Simulation summary

compound	symmetry	theory	colour CIELAB (L*)	colour CIELAB (a*)	colour CIELAB (b*)	colour CIELAB (C*)
Cu<sub>2</sub>Au<sub>4</sub>AlSn intermetallic	#166	r2SCAN	85	1	2	3
Ca<sub>2</sub>RhGa intermetallic	#11	r2SCAN	77	-3	0.00	3
gadolinium diboride	#191	r2SCAN	67	1	0.00	1
ZrPd6Au2	P42/mnm	r2SCAN	79	2	2	3
Mg<sub>3</sub>Rh<sub>3</sub>CuZn<sub>2</sub> intermetallic	#189	r2SCAN	77	1	5	5
Hf2Mo3Al4	Fmmm	r2SCAN	80	1	-2	2
Ag1 S4 Sr1 Te2	#121	r2SCAN	73	-2	7	8
ScCu<sub>5</sub>Ga<sub>2</sub> intermetallic	#123	r2SCAN	77	2	4	4